BaLa5S8 in I-4 / DFT (r2SCAN) / volume: 24.8 Å³/atom
Mn2Hf2CSi2 in I4/mmm, no spin / hybrid DFT (HSE06) (remark: doubtful: it includes the strain energy of another functional's geometry) / energy difference ΔE with respect to the ferromagnetically initialised state: 510.9 meV per Mn atom
GdMnSi in P4/nmm / DFT (PBEsol) / near-Fermi-level density of states (DOS, window half-width ≈ 0.2 eV): 0.658 states/eV per atom / spin polarization P close to the Fermi level: -3.11 % / largest on-site spin moment: 6.908 μB
Ti4Mn3Ru in Pmmm / MS-PBEl / heat of formation: -0.39 eV atom⁻¹
SrCu2GeO4 in P3221 / hybrid DFT (HSE06) / theoretical Eg: 1.95 eV
Mg2AlBiO6 in R3, +0.8% biaxial strain in the (0001) plane / hybrid DFT (HSE06) / lattice parameter a: 5.187 Å / lattice parameter c: 13.68 Å / density: 5.949 g cm⁻³ / average nearest-neighbour interatomic distance: 1.974 Å / minimum distance from Mg to its nearest neighbors: 2.029 Å / maximum distance from Mg to its first-shell neighbors: 2.170 Å
Fe3Ru2Pt4Ni3 in P2/m / EV93 (remark: not the ground state) / theoretical Eg: 0.00 eV
ZrPtNi3Pd in R3m / DFT (PBEsol) / near-Fermi-level density of states (DOS, window half-width ≈ 0.4 eV): 1.060 states/eV per atom
TaNb2W4Ru in R-3m / BLYP (remark: doubtful: it includes the strain energy of another functional's geometry) / heat of formation: 0.01 eV atom⁻¹
alpha-Pt2Si, +3.6% biaxial strain in the (100) plane, other dimensions held / DFT (PBEsol) / near-Fermi-level density of states (DOS, window half-width ≈ 0.2 eV): 0.259 states/eV per atom / average band velocity magnitude at EF: 10.48 10⁵ m/s / strain energy per atom: 52.05 meV atom⁻¹ / mean in-plane stress (negative in compression): 13.94 GPa
Au2Pt7 in P-31m / MACE-MPA-0 (machine-learned potential) / shear modulus (VRH average): 45.55 GPa / Young's modulus (Voigt–Reuss–Hill average): 127.8 GPa / elastic stiffness coefficient c11: 301.4 GPa / elastic stiffness coefficient c12: 193.3 GPa / elastic stiffness coefficient c13: 174.7 GPa / elastic stiffness coefficient c33: 287.3 GPa
SnPt2S3Se3 in P3m1, -2.4% biaxial strain in the (0001) plane, other dimensions held / evGW0@r2SCAN / theoretical minimum direct energy gap: 1.773 eV